Cu0.333Ag2.667PSe4 [Pmn21], random alloy by r²SCAN => mean nearest neighbour distances (Cu–Se) 2.44 Å, mean nearest neighbour distances (Ag–Se) 2.68 Å